Simulation summary

Mg3Co4Si4 [I-43m] by MACE-MPA-0 (machine-learned potential) (remark: without LO-TO splitting) → highest optical phonon frequency at Γ 479 cm^-1